Calculated properties

formula & space group & theory & volume [Å³/atom] \\
\hline
silver tantalum sulfide AgTaS2 & P63mc & r2SCAN+rVV10 & 17.8 \\